Simulation summary

## Cr3NiB2 (space group Fmm2)
r²SCAN results
elastic stiffness constant C11: 415 GPa
elastic stiffness constant C12: 144 GPa
elastic stiffness constant C13: 158 GPa
elastic stiffness constant C22: 462 GPa
elastic stiffness constant C23: 107 GPa
elastic stiffness constant C33: 466 GPa

## Sc5ZrN4 (space group C2/m)
r²SCAN results
elastic stiffness constant C46: -0.6 GPa

## CaCuF5 (space group C2/c)
r²SCAN results
elastic stiffness constant C44: 38.3 GPa
elastic stiffness constant C55: 57.1 GPa
elastic stiffness constant C66: 18.7 GPa
elastic stiffness constant C15: 51.2 GPa
elastic stiffness constant C25: -19.7 GPa
elastic stiffness constant C35: -25.2 GPa

## La4SiSeS2 (space group P2/m)
r²SCAN+rVV10 results
elastic stiffness constant C46: 23.8 GPa

## Zr3Al5 (space group Cmcm)
r²SCAN results
elastic stiffness constant C44: 50.9 GPa
elastic stiffness constant C55: 58.8 GPa
elastic stiffness constant C66: 54.5 GPa

## Mn2V3O8 (space group C2/m)
r²SCAN+U results
elastic stiffness constant C46: -19.2 GPa

## CsHBrCl (space group Ima2)
r²SCAN+rVV10 results
elastic stiffness constant C44: 8.9 GPa
elastic stiffness constant C55: 3.6 GPa
elastic stiffness constant C66: 4.6 GPa

## ZnAlGe2As4 (space group Fmm2)
r²SCAN results
elastic stiffness constant C44: 47.7 GPa
elastic stiffness constant C55: 42.1 GPa
elastic stiffness constant C66: 31.4 GPa

## ScTi2N2 (space group Immm)
r²SCAN results
elastic stiffness constant C44: 117 GPa
elastic stiffness constant C55: 125 GPa
elastic stiffness constant C66: 147 GPa

## NiMnTi2O6 (space group R3)
r²SCAN+U results
elastic stiffness constant C15: 6.5 GPa

## WMo (space group Fd-3m)
r²SCAN results
elastic stiffness constant C11: 527 GPa
elastic stiffness constant C12: 182 GPa
elastic stiffness constant C44: 125 GPa

## Y5NiAu4 (space group P4/mmm)
r²SCAN results
elastic stiffness constant C11: 141 GPa
elastic stiffness constant C12: 65.4 GPa
elastic stiffness constant C13: 72.7 GPa
elastic stiffness constant C33: 139 GPa
elastic stiffness constant C44: 30.4 GPa
elastic stiffness constant C66: 33.5 GPa

## C10H12O3N2 (space group P1)
r²SCAN+rVV10 results
elastic stiffness constant C11: 31.7 GPa
elastic stiffness constant C12: 11.5 GPa
elastic stiffness constant C13: 3.1 GPa
elastic stiffness constant C22: 19.2 GPa
elastic stiffness constant C23: 6.0 GPa
elastic stiffness constant C33: 25.7 GPa

## UOsB4 (space group Cmmm)
r²SCAN results
elastic stiffness constant C11: 559 GPa
elastic stiffness constant C12: 95.8 GPa
elastic stiffness constant C13: 113 GPa
elastic stiffness constant C22: 536 GPa
elastic stiffness constant C23: 149 GPa
elastic stiffness constant C33: 450 GPa

## La2Pd4Sn3Si (space group P-4m2)
r²SCAN results
elastic stiffness constant C11: 151 GPa
elastic stiffness constant C12: 62.9 GPa
elastic stiffness constant C13: 95.5 GPa
elastic stiffness constant C33: 139 GPa
elastic stiffness constant C66: 22.9 GPa

## Ca3GeN3 (space group R-3)
r²SCAN results
elastic stiffness constant C11: 165 GPa
elastic stiffness constant C12: 43.3 GPa
elastic stiffness constant C13: 46.9 GPa
elastic stiffness constant C33: 137 GPa
elastic stiffness constant C44: 56.7 GPa
elastic stiffness constant C14: -4.6 GPa